Computed values

Fe2Co3 [R-3m]
functional: r2SCAN with spin–orbit coupling
orbital moment μL of Fe for spins parallel to the c axis: 0.052 μB
orbital contribution to the Fe magnetic moment with spins oriented along the a axis: 0.054 μB

NiPdPtAl [Pmmm]
functional: r2SCAN with spin–orbit coupling
Pt orbital moment for magnetization along the b axis: 0.042 μB
Al orbital moment for magnetization along the b axis: 0.002 μB